Compound & Case & Functional & Remark & Quadrupole coupling C_Q of ⁶⁷Zn [MHz] \\
\hline
am-InGaZnO4 & Zn atom (bonded to 4 O; 3.35 Å from the defect) at an O vacancy holding one H (charge +1; as H on metal; the missing O was bonded to 1 In and 2 Ga; nearest metals Ga at 1.9 Å, Ga at 2.1 Å, In at 2.3 Å, Zn at 2.8 Å and Zn at 3.1 Å) & LAK on r²SCAN geometries & such values missed their lab check; a learned potential made the glass; includes a lasting rearrangement of the glass & 21.9 \\